{"formula": "ordered Ge0.75Si0.25", "sg": "#12", "case": "(100) plane strained biaxially by +1.6%", "xc": "PBEsol", "unit cell dimension a [Å]": 7.954, "cell length b [Å]": 8.077, "lattice parameter c [Å]": 6.988, "ρ_calc [g/cm³]": 4.489, "mean nearest-neighbor separation [Å]": 2.419, "minimum first-shell distance around Ge [Å]": 2.418}
{"formula": "ordered Si0.5Ge0.25Sn0.25", "sg": "#115", "xc": "PET-OMat-S (machine-learned potential)", "lowest q = 0 optical phonon frequency ν_opt (minus sign if imaginary) [1/cm]": 78.86}
{"formula": "Sr2HfSnO6", "sg": "#87", "case": "-1% axial strain in the [110] direction", "xc": "SevenNet-l3i5 (machine-learned potential)", "average volume per atom [Å^3/atom]": 14}
{"formula": "BaSr2Ru3O9", "sg": "Cmmm", "xc": "SevenNet-l3i5 (machine-learned potential)", "lowest q = 0 optical phonon frequency ν_opt (minus sign if imaginary) [1/cm]": -92.97}
{"formula": "Mn2Cu2GeSb", "sg": "#25", "xc": "PET-OMat-S (machine-learned potential)", "lowest q = 0 optical phonon frequency ν_opt (minus sign if imaginary) [1/cm]": 62.60}
{"formula": "wurtzite AlSb", "xc": "PBEsol", "remark": "doubtful", "average high-frequency dielectric constant": 11.73, "experiment": "AlSb (F-43m): electronic permittivity 10.24 (300 K)"}
{"formula": "HfNbCr2Mo4", "sg": "#123", "xc": "SevenNet-0 (machine-learned potential)", "average volume per atom [Å^3/atom]": 16}
{"formula": "WPtSe4", "sg": "#10", "xc": "PBE", "remark": "doubtful: it includes the strain energy of another functional's geometry", "formation energy per atom [eV/atom]": -0.2}
{"formula": "KYAg8", "sg": "#12", "case": "(001) plane strained biaxially by -4.5%", "xc": "PBE", "D(E) averaged from about 0.2 eV below to about 0.2 eV above EF [states/eV per atom]": 0.370, "average in-plane stress (tensile positive) [GPa]": -1.376}
{"formula": "CsCl-type TiRu", "xc": "PBE", "remark": "without LO-TO splitting", "ω_max(Γ) [1/cm]": 219}
{"formula": "Zn6SSe2Te3", "sg": "#156", "xc": "PBE0", "calculated lowest direct bandgap [eV]": 2.161}
{"formula": "ordered In0.5Ga0.5SnO3", "sg": "#146", "xc": "SevenNet-0 (machine-learned potential)", "remark": "without LO-TO splitting", "ω_max(Γ) [1/cm]": 603}